We ran rev-vdW-DF2//r2SCAN+rVV10 on the etch step *AlF + *F → AlF2(g) (the Al is an adatom, and takes F from the terrace) on Al(111) with 3.6 F/nm² on the terrace (1.10 nm² surface cell) (remark: not checked against measurements) and found that its ΔE_r for forming the adsorbed products, before they desorb is -0.52 eV.
When interstitial O in amorphous InGaZnO4 of low density (5.53 g/cm³) (at a site where it rests at charge 0 as a peroxide ion, with O bonded to Ga at 1.91 Å, Zn at 2.02 Å, and O bonded to Zn at 1.90 Å, In at 2.20 Å) is calculated with r²SCAN (remark: a learned potential made the glass; not checked against measurements, and a related check on crystals missed; one site in one model), the transition level ε(2-/0) measured from the VBM is 0.38 eV.